tetragonal Fe2CoGe (P4/mmm, tetragonal) was studied in DFT-HSE06 (remark: doubtful; without LO-TO splitting), where its maximum zone-center phonon frequency (no LO-TO splitting) equals 276 1/cm.